Simulation summary

With DFT-PBEsol, we obtain for diamond cubic Si(111) surface [Fd-3m] (12.6 Å film with H-terminated surfaces) an electron affinity χ of 3.65 eV.